First-principles data

Calculations on EuOBr [P4/nmm] (+2.4% uniaxial strain along [001]) with HSE06+D3(BJ) yield a net moment of 2.00 μB/atom.
With MACE-MPA-0 (machine-learned potential), we obtain for Sn4STe3 [R3m] (on the lattice of Ge4STe3) a bulk modulus of 78 GPa.
Calculations on rhombohedral PbInTlCaCl₆ [#146] with TASK yield a theoretical smallest direct gap of 5.330 eV.
Calculations on monoclinic indium selenide bromide (InSeBr) [#11] with DFT (LDA) yield a mean electron mass of 0.17 m_e.